First-principles data

Ba3 O7 Ru2 [I4/mmm] was studied in MACE-MPA-0 (machine-learned potential), where its VRH shear modulus G equals 46.90 GPa, its aggregate Young's modulus Y (VRH) equals 123.4 GPa, its elastic constant C11 equals 157.4 GPa, its elastic constant C12 equals 79.98 GPa, its elastic constant C13 equals 87.16 GPa and its elastic constant C33 equals 186.9 GPa.
Within PBEsol, c-sodium thiophosphate (uniaxial strain ε = +1.5% along [111]) is found to have a lowest zone-center optical phonon frequency (negative if imaginary) of 80.42 1/cm, an average high-frequency dielectric constant of 4.371, an orientationally averaged refractive index in the long-wavelength limit of 2.091 and an optical birefringence (extraordinary minus ordinary) of -0.005.